First-principles data

Calculations on MnCoSi₄ (P4/mmm) with HSE06 hybrid DFT (remark: without LO-TO splitting) yield a top optical phonon of 525 cm-1.
Calculations on AgZn₂InO₄ (I-42m) with BEEF-vdW (remark: without LO-TO splitting) yield a top optical phonon of 531 cm-1.
Calculations on potassium indium tungstate (KInW₂O₈) (P-3m1) with rMS-RPBEl yield an energy of formation of -1.91 eV/atom.
Calculations on PbMoF₆ (R-3) with r2SCAN meta-GGA (remark: doubtful: the cell isn't fully relaxed; without LO-TO splitting) yield a top optical phonon of 603 cm-1.
Calculations on In₂Al₅P₃As₄ (R3m) with r²SCAN50 yield a volume of 22.8 Å³/atom.
With GGA-PBEsol, we obtain for beta-hafnium molybdate (+2% (001) biaxial strain) an energy relative to the unstrained cell of 5.921 meV/atom and a mean in-plane stress, positive in tension of 3.547 GPa.
Calculations on SrPdRhGe₂ (I-4m2) with GGA-PBEsol yield a density of states within about 0.2 eV of the Fermi level of 0.671 states/eV per atom, a shear modulus (Hill average) of 22.74 GPa, a Young's modulus (Hill average) of 62.79 GPa, an elastic constant C11 of 136.5 GPa, an elastic constant C12 of 43.93 GPa and an elastic constant C13 of 77.63 GPa.
With DFT-LDA, we obtain for zincblende magnesium selenide (F-43m) (+3% (001) biaxial strain, out-of-plane dimension fixed) a static permittivity of 7.6.
Calculations on Al₄BNSb₄ (R3m) with GGA-PBEsol yield a density of states within about 0.2 eV of the Fermi level of 0.194 states/eV per atom.
With AM05, we obtain for MgZn₂Cd₄O₇ (Imm2) (remark: doubtful: it includes the strain energy of another functional's geometry) an energy of mixing from MgZn6O7 and MgCd6O7 in the Imm2 structure of 9.771 meV/atom.
Calculations on AlAsSnSe (P3m1) with rVV10 (remark: without LO-TO splitting) yield a top optical phonon of 338 cm-1.
With r2SCAN meta-GGA, we obtain for BeMg₃Te₃S (Cm) an energy of formation of -1.02 eV/atom.
Calculations on KAlF₂Cl₂ (P4/mmm) with r2SCAN meta-GGA yield a volume of 18.2 Å³/atom.
Calculations on SrPdSb (P-6m2) with PET-OMAD-S (machine-learned potential) yield a shear modulus (Hill average) of 20.46 GPa, a Young's modulus (Hill average) of 54.53 GPa, an elastic constant C11 of 113.3 GPa, an elastic constant C12 of 78.68 GPa, an elastic constant C13 of 36.93 GPa and an elastic constant C33 of 45.46 GPa.
Calculations on BaB2HfO6 (R-3) with PET-MAD-S 1.6 (machine-learned potential) (remark: without LO-TO splitting) yield a top optical phonon of 1220 cm-1.
With DFT-LDA, we obtain for K₂PtF₄Cl₂ (I4/mmm) a volume of 17.2 Å³/atom.
Calculations on ScMoV₄ (F-43m) with HSE06 hybrid DFT yield a lowest optical phonon at the zone centre (negative if imaginary) of -116.6 cm⁻¹.
With SCAN, we obtain for TiMoS2Te2 (P-6m2) a density of states within about 0.2 eV of the Fermi level of 0.698 states/eV per atom, a spin polarisation near the Fermi level of 31.44 % and a largest spin moment on one atom of 0.148 μB.
Calculations on La3YBi4 (Cmmm) (+2.25% shear strain between [100] and [001]) with HSE06 hybrid DFT yield a density of states within about 0.2 eV of the Fermi level of 0.084 states/eV per atom, an energy relative to the unstrained cell of 3.107 meV/atom and a shear stress of 1.259 GPa.
Calculations on La₂PdSn₃ (Cm) with MACE-MPA-0 (machine-learned potential) (remark: without LO-TO splitting) yield a top optical phonon of 170 cm-1.
Calculations on stannite Cu2MnSnSe4 (I-42m) (+2% biaxial strain in the (001) plane) with r2SCAN meta-GGA yield a strain normal to the (001) plane of -2.582 %.
With r2SCAN meta-GGA, we obtain for In2NSb (P3m1) (on the lattice of In2NAs) a density of states within about 0.4 eV of the Fermi level of 0.243 states/eV per atom.
With HSE06 hybrid DFT, we obtain for RbCdIrBr4Cl2 (C2) a volume of 33.5 Å³/atom.
With HSE12s, we obtain for BaMgRh₂N₂ (P4/mmm) (constrained to the CaMgRh₂N₂ lattice) a lowest optical phonon at the zone centre (negative if imaginary) of -71.03 cm⁻¹.